DFT results

[PET-MAD-S 1.6 (machine-learned potential)] WP (space group P-6m2), neutral P-on-W antisite, 36-atom cell, P-rich: E_form = 2.07 eV